Computed values

r²SCAN run on In3Ti5 [Cmmm] finished: elastic constant (C11) = 150 GPa, elastic constant (C12) = 65.9 GPa, elastic constant (C13) = 89.7 GPa, elastic constant (C22) = 139 GPa, elastic constant (C23) = 91.7 GPa, elastic constant (C33) = 124 GPa
r²SCAN run on V2O5 (vanadia) [P-1] finished: elastic constant (C44) = 18.1 GPa, elastic constant (C55) = 17.2 GPa, elastic constant (C66) = 27.4 GPa, elastic constant (C14) = -4.2 GPa, elastic constant (C15) = 6.1 GPa, elastic constant (C16) = -13.4 GPa